{"formula": "zinc-blende AlAs", "sg": "F-43m", "case": "(110) surface, 6.1 Å film", "xc": "BLYP", "electron affinity (EA) [eV]": 4.62, "measured": "AlAs (zincblende, F-43m): electron affinity 3.5 eV (298 K)"}